[DFT (r2SCAN)] CoNi2Pt4Cu (P4mm, #99): elastic constant C11 = 392 GPa, elastic constant C12 = 128 GPa, elastic constant C13 = 182 GPa, elastic constant C33 = 286 GPa, elastic constant C44 = 118 GPa, elastic constant C66 = 67.5 GPa
[DFT (r2SCAN)] SrAuO2 (C2/m): elastic constant C46 = 8.0 GPa
[DFT (r2SCAN)] Cu2TiF8 (C2/m, #12): elastic constant C11 = 142 GPa, elastic constant C12 = 18.8 GPa, elastic constant C13 = 39.3 GPa, elastic constant C22 = 164 GPa, elastic constant C23 = 54.4 GPa, elastic constant C33 = 84.9 GPa
[DFT (r2SCAN)] Fe4Co3 (R-3m): elastic constant C11 = 370 GPa, elastic constant C12 = 126 GPa, elastic constant C13 = 99.2 GPa, elastic constant C33 = 396 GPa, elastic constant C44 = 95.7 GPa, elastic constant C14 = 29.4 GPa
[DFT (r2SCAN)] CuTiO3 (P-1, #2): elastic constant C45 = 17.6 GPa, elastic constant C46 = 3.9 GPa, elastic constant C56 = 5.7 GPa
[DFT (r2SCAN)] La4PtAl12 (Im-3m, #229): elastic constant C11 = 155 GPa, elastic constant C12 = 40.4 GPa, elastic constant C44 = 66.0 GPa
[DFT (r2SCAN)] MoIrSi (Pnma, #62): elastic constant C44 = 137 GPa, elastic constant C55 = 133 GPa, elastic constant C66 = 173 GPa
[DFT (r2SCAN)] Hf5TiN5 (C2/m, #12): elastic constant C44 = 130 GPa, elastic constant C55 = 150 GPa, elastic constant C66 = 126 GPa, elastic constant C15 = -1.5 GPa, elastic constant C25 = 1.6 GPa, elastic constant C35 = 4.2 GPa
[DFT (r2SCAN)] TlFe2S3 (P2_1/m, #11): elastic constant C44 = 12.7 GPa, elastic constant C55 = 5.0 GPa, elastic constant C66 = 7.1 GPa, elastic constant C15 = 6.7 GPa, elastic constant C25 = 3.4 GPa, elastic constant C35 = 2.2 GPa
[DFT (r2SCAN)] Cu3Al14S24 (Cm): elastic constant C11 = 155 GPa, elastic constant C12 = 62.5 GPa, elastic constant C13 = 48.9 GPa, elastic constant C22 = 159 GPa, elastic constant C23 = 55.5 GPa, elastic constant C33 = 162 GPa
[r²SCAN+rVV10] Ti2Te3 (P21/m): elastic constant C11 = 84.3 GPa, elastic constant C12 = 27.0 GPa, elastic constant C13 = 34.4 GPa, elastic constant C22 = 87.3 GPa, elastic constant C23 = 30.1 GPa, elastic constant C33 = 92.7 GPa
[DFT (r2SCAN)] La7Pd3 (P6_3mc, #186): elastic constant C11 = 58.9 GPa, elastic constant C12 = 43.9 GPa, elastic constant C13 = 30.3 GPa, elastic constant C33 = 60.3 GPa, elastic constant C44 = 12.2 GPa